Calculated properties

At the a mean-field microkinetic model on rev-vdW-DF2 (worse than guessing on published processes) level, thermal ALD of MoSi2 on Si-terminated tetragonal MoSi2(112) from MoH2Cp2, then SiH3Cl (doses: 10 Pa for 2 s then 100 Pa for 10 s, with 5 s purges) (remark: this model missed its lab check; growth from the precursor alone may be false; the model has no sink for the precursor's carbon, so any that stays limits growth; some by-products' volatility is assumed; saturation is unsure, as dense layers rebuild the surface; no growth of MoSi2, with solid SiC favoured; that may be false, as this functional puts deposition too far uphill) shows a net Mo deposition per ALD cycle at 100 °C of 0.00 atoms/nm², a net Si deposition per ALD cycle at 100 °C of 0.00 atoms/nm², a net Mo deposition per ALD cycle at 200 °C of 0.00 atoms/nm², a net Si deposition per ALD cycle at 200 °C of 0.00 atoms/nm², a net Mo deposition per ALD cycle at 300 °C of 0.00 atoms/nm² and a net Si deposition per ALD cycle at 300 °C of 0.00 atoms/nm².

According to RPBE//rev-vdW-DF2, the surface reaction CHC(CH)O(ads) + O(ads) → CHC(C)O(ads) + OH(ads) on Ru(10-15) has an activation energy relative to the separately adsorbed reactants of 1.73 eV.

According to DFT-r2SCAN, Ga interstitial in hydrogenated amorphous silicon (a-Si:H, 10 at.% H) (+1 charge state, average over supercells) (remark: a learned potential made the glass) has a net magnetic moment (spin) before the hop of 0 μ_B, a nearest-neighbor distance of Ga in the initial state of migration of 2.44 Å and a strain energy of the glass in the initial state of migration of 1.09 eV.

According to r2SCAN+rVV10//rev-vdW-DF2, Al(CH3CH(CH2)CH3)Cp adsorbed on Al-terminated Al3Ti(110) (remark: the same calculation in rev-vdW-DF2 missed its lab check; some starts fell apart, so it may be short-lived) has a reaction energy of formation from solid aluminum, gaseous CH4 and gaseous H2 of 8.04 eV.

At the DLPNO-CCSD(T)/CBS//B3LYP-D4 plus ωB97M-V/SMD solvation level, Si-H bond cleavage in SiH(GeH3)F-H (SiGe cluster model) by aqueous OH⁻ (plus 3 explicit H2O, etchant conc. 1 M, proceeding associatively) (remark: this method missed its lab check) shows a ΔG of the reactant complex vs. separated reactants (25 °C) of 34.4 kJ/mol, a Gibbs free energy of the first intermediate (adduct) relative to the separated reactants at 25 °C of -17.7 kJ/mol, a ΔG(separated reactants → Int2) at 25 °C, with the bond cleaved and a new substituent on the central atom of 18.4 kJ/mol and a relative free energy of the product complex (PC) at 25 °C, with the sum of the isolated reactants set to zero of -101.4 kJ/mol.

At the PBE0-D3(BJ)//ωB97X-D3(BJ) level, the gas-phase reaction HfCl4 + Si(NH2)(OSiH3)3 → Hf(NHSi(OSiH3)3)Cl3 + HCl (second reactant: a molecular model of an amino group on oxide; surface modeled: silicon oxynitride) (remark: not checked against measurements; the pair has a much lower bound form, so the molecule may stay on the site instead; the new group bends back onto the metal, which a surface may not allow) shows a reaction enthalpy ΔHr (298 K) of 27.6 kJ/mol.

At the r2SCAN+rVV10//rev-vdW-DF2 level, SiHOCH(CH2N(CH3)2)(CH3)(ads) on Cu(111) (remark: the same calculation in rev-vdW-DF2 missed its lab check) shows a formation energy relative to CH4(g), NH3(g), H2O(g), SiH4(g) and H2(g) of 3.07 eV.

At the r2SCAN + T-matrix and Boltzmann transport level, Sb on In's site in ZnInGaO4 in R3m (ordered model, charge +2, no free-carrier scattering, 1e20 defects/cm³) (remark: this method missed its lab check on dopants that give free carriers; the defect's scattering is probably a little low; the real, disordered material conducts heat much less well) shows a mean defect-induced phonon scattering rate at 0.5 THz of 0.011 ns⁻¹, a mean defect-induced phonon scattering rate at 1 THz of 0.15 ns⁻¹, a mean defect-induced phonon scattering rate at 1.5 THz of 0.68 ns⁻¹, a mean defect-induced phonon scattering rate at 2 THz of 2.5 ns⁻¹, a mean defect-induced phonon scattering rate at 3 THz of 48 ns⁻¹ and a mean defect-induced phonon scattering rate at 4 THz of 67 ns⁻¹.

At the DFT-r2SCAN level, Ta migration by the vacancy mechanism in TaB2 in P6/mmm (self-diffusion) (remark: not checked against measurements; the ideal crystal is unstable in this method; activation energies built on it missed their lab check) shows an activation energy for migration within the (001) plane of 6.13 eV and an upper bound on the 3D migration barrier of 8.35 eV.

According to harmonic transition-state theory on RPBE//rev-vdW-DF2, RhH(PF3)* dissociation into RhH* and PF3* on Rh(111) has a log10 of the reverse rate coefficient in s⁻¹ per surface site at 300 °C, for unit coverages of the reacting species of 11.3.

At the B3LYP-D4/C-PCM level, the transition state in the aqueous cleavage of the Si-O bond of Si(CH3)3-OSi(OH)3 (a cluster model of a silylated oxide or low-k film) by water (helped by H2PO4⁻) (3 further explicit waters, etchant at 1 mol/L, direct path with no adduct; at this point: Si-O forms, Si-O breaks and 4 H transfers) shows a Si(central)–O(leaving) bond length of 2.369 Å, a magnitude of the imaginary frequency ν‡ of 75 1/cm, a Si-O distance (forming bond) of 1.892 Å and a ∠(incoming group···central atom–leaving group) of 176 deg.

According to transition-state theory on r2SCAN on r2SCAN+rVV10 geometries, one He atom in porous low-k organosilicate glass (SiCOH) with two methyl groups per three Si atoms (simulated as Si27C18O45H54) (remark: not checked against measurements; the glass is a bond-switching model; may be far too high, as there is hardly a barrier; uncertain by an order of magnitude or more; a real film may be far more permeable; in some cells the top is approximate, as no saddle converged) has a log₁₀[P/(mol m⁻¹ s⁻¹ Pa⁻¹)] for the dilute gas at 25 °C, 5-cell median of -12.1, a log₁₀[P/(mol m⁻¹ s⁻¹ Pa⁻¹)] for the dilute gas at 200 °C, 5-cell median of -12.0 and a log₁₀[P/(mol m⁻¹ s⁻¹ Pa⁻¹)] for the dilute gas at 400 °C, 5-cell median of -11.9.

According to transition-state theory on optB88-vdW//r2SCAN+rVV10, the reaction MoCl5 → MoCl4* + Cl* at a full inhibitor layer of 1-hexene (bound by BuCHCH2 → C6H11* + ½ H2; 0.7 per nm²) on clean (110) facet of Mo (A = 1.54 nm², P = 10 Pa) (remark: not checked against measurements; an upper limit; with estimated vibrations) has a log10 of the reaction probability per impingement at T = 400 °C of 0.0.

At the RPBE//rev-vdW-DF2 level, c-CH2CH2CHCHCH/Co(0001) (remark: the same calculation in rev-vdW-DF2 missed its lab check) shows a formation energy ΔEf with respect to gaseous CH4 and H2 of 6.12 eV.

According to RPBE//rev-vdW-DF2, the reaction HI* + Br* → HBr* + I* on W(110) (remark: not checked against measurements) has a reaction energy with each species adsorbed separately of 0.00 eV.

According to rev-vdW-DF2, PH3 adsorbed on Si-terminated NiSi2(111) has a change in zero-point energy upon adsorption of 0.07 eV, a net Bader charge of the adsorbate of 0.02 e, a work function change upon adsorption at one adsorbate per 1.15 nm² of -0.86 eV and a highest adsorbate normal-mode frequency (harmonic approximation) of 2359 1/cm.